Calculated properties

| Formula | Case | Functional | Minimum adsorbate–surface H–Co distance [Å] | Minimum adsorbate–surface H–Al distance [Å] |
|---|---|---|---|---|
| H adsorbed as a single atom on CoAl(110) with Al/Co termination and 7.7 CH<sub>3</sub> units per nm² preadsorbed | 0.91 nm² surface supercell | rev-vdW-DF2 | 1.67 | 1.86 |